FeCo3N4 (P-43m) / DFT (r2SCAN) (remark: doubtful: the cell and its end members may not have kept one structure) / energy of mixing ΔE$_{mix}$ (reference states: CoN and FeN, both in space group F$\bar{4}$3m): -12.81 meV atom⁻¹